When the reaction Mo(N(CH3)2)4* + O* → Mo(CH3NCH2)(N(CH3)2)3* + OH* on Mo(110) precovered with 4.6 O per nm² (1.75 nm² cell) is calculated with optB88-vdW//rev-vdW-DF2 (remark: the same calculation in rev-vdW-DF2 missed its lab check on clean surfaces' barriers), the barrier height from the separately adsorbed reactants is 1.32 eV. When Al(CH3)3F(a) + RuF4(a) → Al(CH3)2F(a) + Ru(CH3)F4(a) on a Ru(0001) surface is calculated with rev-vdW-DF2 (remark: this method missed its lab check; a bond is so stretched that an adsorbate may be little more than its pieces; a pose with a barely broken bond is lower; the path may not begin at the reactant's pose; only an estimate, as no saddle converged; a reactant or product has no intact minimum; further bonds break past the saddle), the barrier height from the separately adsorbed reactants is 1.42 eV.